Computed values

Q: What does RPBE//PBE0-D3(BJ) give for the gas-phase reaction CH3C(CH3)NC(CH3)O → CH3C(CH3)NCO + CH3?
A: The reaction enthalpy at 298 K is 251.1 kJ/mol.